compound  case  functional  remark  net s spin on the atom (in its PAW sphere) [electrons]  net p spin on the atom (in its PAW sphere) [electrons]  net d spin on the atom (in its PAW sphere) [electrons]
low-density a-InGaZnO$_4$ model with ρ = 5.24 g·cm⁻³  In atom (neighbours O at 2.08, 2.11, 2.14, 2.20 and 2.32 Å; nearest metal Zn at 2.76 Å; 3.59 Å from the defect) at an O vacancy with one H 3.9 Å away (charge 0; as H on metal; the missing O was bonded to 1 In, 2 Ga and 1 Zn; the metals nearest to the vacant site are In at 2.0 Å, Zn at 2.3 Å, Zn at 2.4 Å, In at 2.6 Å and Zn at 3.5 Å)  LAK on r²SCAN geometries  a learned potential made the glass; it may ionize in a larger cell; this form is never the stable one in HSE06  0.009  0.001  0.000